Calculated properties

tetragonal Mo$_{4}$Pt$_{5}$Pd (P4/mmm, No. 123)
functional: PET-MAD-S 1.6 (machine-learned potential)
remark: without LO-TO splitting
top zone-centre optical mode: 243 cm-1

orthorhombic InAl$_{3}$As$_{3}$Bi (Amm2, No. 38)
functional: SevenNet-l3i5 (machine-learned potential)
remark: without LO-TO splitting
top zone-centre optical mode: 319 cm-1